Simulation summary

Crystal, Symmetry, Functional, Result
IrPrP, "I4₁md, No. 109", r²SCAN, number of electrons in occupied 5d states per Pr atom 2.1; mean energy of the filled praseodymium 5d states measured from the Fermi level -2.92 eV; number of electrons in occupied 5d states per Ir atom 8.1; mean energy of the filled iridium 5d states measured from the Fermi level -2.81 eV; number of electrons in occupied 3p states per P atom 3.6; mean energy of the filled phosphorus 3p states measured from the Fermi level -4.14 eV
Pb2ScAlSe5, Cmc21, r²SCAN+rVV10, number of electrons in occupied 6s states per Pb atom 1.9; centroid of the occupied Pb 6s PDOS (E_VBM = 0) -7.26 eV; number of electrons in occupied 6p states per Pb atom 1.5; number of electrons in occupied 3d states per Sc atom 1.6; number of electrons in occupied 3p states per Al atom 1.7; number of electrons in occupied 4p states per Se atom 4.6
Ba6Y2Ti4O17, P63/mmc, r²SCAN, number of electrons in occupied 2p states per O atom 5.1; centroid of the occupied O 2p PDOS (E_VBM = 0) -2.01 eV
LiTl3Ga2I6, C2/m, r²SCAN+rVV10, number of electrons in occupied 6s states per Tl atom 2.0; centroid of the occupied Tl 6s PDOS (E_VBM = 0) -4.55 eV; number of electrons in occupied 6p states per Tl atom 1.0; number of electrons in occupied 4s states per Ga atom 1.9; centroid of the occupied Ga 4s PDOS (E_VBM = 0) -3.48 eV; number of electrons in occupied 4p states per Ga atom 1.1
AlSb2S4Br, C2/m, r²SCAN+rVV10, number of electrons in occupied 4p states per Br atom 5.5; centroid of the occupied Br 4p PDOS (E_VBM = 0) -1.94 eV
SnGaZr₂, "P2₁/m, No. 11", r²SCAN, number of electrons in occupied 5s states per Sn atom 1.2; mean energy of the filled tin 5s states measured from the Fermi level -8.05 eV; number of electrons in occupied 5p states per Sn atom 2.9; mean energy of the filled tin 5p states measured from the Fermi level -2.96 eV
Cd₄CuNiLa₂, "Amm2, No. 38", r²SCAN, number of electrons in occupied 3d states per Cu atom 9.7; mean energy of the filled copper 3d states measured from the Fermi level -3.31 eV; number of electrons in occupied 4d states per Cd atom 9.9; mean energy of the filled cadmium 4d states measured from the Fermi level -9.06 eV
terbium indate (TbInO₃), "P6₃cm, No. 185", r²SCAN, number of electrons in occupied 5d states per Tb atom 1.2; centroid of the occupied Tb 5d PDOS (E_VBM = 0) -2.06 eV; number of electrons in occupied 5s states per In atom 0.6; centroid of the occupied In 5s PDOS (E_VBM = 0) -4.64 eV; number of electrons in occupied 5p states per In atom 0.7; centroid of the occupied In 5p PDOS (E_VBM = 0) -2.80 eV
Au₂SbTe, "R3m, No. 160", r²SCAN, number of electrons in occupied 5d states per Au atom 9.6; mean energy of the filled gold 5d states measured from the Fermi level -4.68 eV; number of electrons in occupied 5s states per Sb atom 1.9; mean energy of the filled antimony 5s states measured from the Fermi level -9.15 eV; number of electrons in occupied 5p states per Sb atom 3.2; mean energy of the filled antimony 5p states measured from the Fermi level -3.42 eV
YDyRb₂Te₄, "P2/m, No. 10", r²SCAN+rVV10, number of electrons in occupied 4p states per Rb atom 6.0; centroid of the occupied Rb 4p PDOS (E_VBM = 0) -11.20 eV; number of electrons in occupied 5d states per Dy atom 1.8; number of electrons in occupied 4d states per Y atom 1.8; number of electrons in occupied 5s states per Te atom 1.7; centroid of the occupied Te 5s PDOS (E_VBM = 0) -10.07 eV
Cu₂KICl₂, "P2₁/m, No. 11", r²SCAN+rVV10, number of electrons in occupied 3p states per K atom 6.0; centroid of the occupied K 3p PDOS (E_VBM = 0) -13.20 eV; number of electrons in occupied 3d states per Cu atom 9.8; centroid of the occupied Cu 3d PDOS (E_VBM = 0) -1.20 eV; number of electrons in occupied 5p states per I atom 5.4; centroid of the occupied I 5p PDOS (E_VBM = 0) -3.18 eV
SrAsSe₃, "P2₁/c, No. 14", r²SCAN+rVV10, number of electrons in occupied 4s states per As atom 1.5; centroid of the occupied As 4s PDOS (E_VBM = 0) -11.99 eV; number of electrons in occupied 4p states per As atom 3.0; number of electrons in occupied 4p states per Se atom 4.7; centroid of the occupied Se 4p PDOS (E_VBM = 0) -1.76 eV
C₁₀H₁₁N₃O₂, "P-1, No. 2", r²SCAN+rVV10, number of electrons in occupied 2p states per N atom 2.9; centroid of the occupied N 2p PDOS (E_VBM = 0) -6.39 eV
Ca₁₂Sr₃Ba, "P4/mmm, No. 123", r²SCAN, number of electrons in occupied 5p states per Ba atom 6.0; mean energy of the filled barium 5p states measured from the Fermi level -14.35 eV
TcHg₂Br₈, "C2/m, No. 12", r²SCAN+rVV10, number of electrons in occupied 5d states per Hg atom 10; centroid of the occupied Hg 5d PDOS (E_VBM = 0) -5.71 eV; number of electrons in occupied 4d states per Tc atom 5.3; centroid of the occupied Tc 4d PDOS (E_VBM = 0) -2.91 eV; number of electrons in occupied 4p states per Br atom 5.4; centroid of the occupied Br 4p PDOS (E_VBM = 0) -1.90 eV
Sr2DyPuO6, P21/c, r²SCAN+U, number of electrons in occupied 2p states per O atom 4.9; centroid of the occupied O 2p PDOS (E_VBM = 0) -1.96 eV
AlGa₂Ti, "I-4m2, No. 119", r²SCAN, number of electrons in occupied 3d states per Ti atom 3.1; mean energy of the filled titanium 3d states measured from the Fermi level -1.51 eV; number of electrons in occupied 4s states per Ga atom 1.1; mean energy of the filled gallium 4s states measured from the Fermi level -6.25 eV; number of electrons in occupied 4p states per Ga atom 2.2; mean energy of the filled gallium 4p states measured from the Fermi level -3.65 eV
IrFe₂Hf₃, "P4/mmm, No. 123", r²SCAN, number of electrons in occupied 5d states per Hf atom 3.1; mean energy of the filled hafnium 5d states measured from the Fermi level -2.67 eV; number of electrons in occupied 3d states per Fe atom 6.9; mean energy of the filled iron 3d states measured from the Fermi level -1.63 eV; number of electrons in occupied 5d states per Ir atom 8.0; mean energy of the filled iridium 5d states measured from the Fermi level -3.66 eV
RbMgZnF6, Imma, r²SCAN, number of electrons in occupied 4p states per Rb atom 6.0; mean energy of the filled rubidium 4p states measured from the Fermi level -7.61 eV; number of electrons in occupied 3d states per Zn atom 9.7; mean energy of the filled zinc 3d states measured from the Fermi level -4.64 eV; number of electrons in occupied 2p states per F atom 5.7; mean energy of the filled fluorine 2p states measured from the Fermi level -2.00 eV
Mg₄Sr₃Ge₄, "Immm, No. 71", r²SCAN, number of electrons in occupied 4s states per Ge atom 1.7; mean energy of the filled germanium 4s states measured from the Fermi level -8.54 eV; number of electrons in occupied 4p states per Ge atom 4.2; mean energy of the filled germanium 4p states measured from the Fermi level -2.25 eV
ZnAg₃La, "I4mm, No. 107", r²SCAN, number of electrons in occupied 3d states per Zn atom 10; mean energy of the filled zinc 3d states measured from the Fermi level -7.55 eV
Nb12Zn3Sn, Pmmm, r²SCAN, number of electrons in occupied 4d states per Nb atom 4.4; mean energy of the filled niobium 4d states measured from the Fermi level -1.87 eV; number of electrons in occupied 3d states per Zn atom 9.9; mean energy of the filled zinc 3d states measured from the Fermi level -7.07 eV; number of electrons in occupied 5s states per Sn atom 1.2; mean energy of the filled tin 5s states measured from the Fermi level -8.54 eV
TiKCl₄, "C2/c, No. 15", r²SCAN+U+rVV10, number of electrons in occupied 3p states per K atom 6.0; centroid of the occupied K 3p PDOS (E_VBM = 0) -13.00 eV; number of electrons in occupied 3d states per Ti atom 2.4; centroid of the occupied Ti 3d PDOS (E_VBM = 0) -2.61 eV; number of electrons in occupied 3p states per Cl atom 5.5; centroid of the occupied Cl 3p PDOS (E_VBM = 0) -3.10 eV
KMo₃O₁₄P₂, "P2₁/m, No. 11", r²SCAN+U, number of electrons in occupied 3p states per K atom 6.0; centroid of the occupied K 3p PDOS (E_VBM = 0) -11.48 eV; number of electrons in occupied 4d states per Mo atom 3.4; centroid of the occupied Mo 4d PDOS (E_VBM = 0) -4.85 eV; number of electrons in occupied 3p states per P atom 1.0; centroid of the occupied P 3p PDOS (E_VBM = 0) -6.31 eV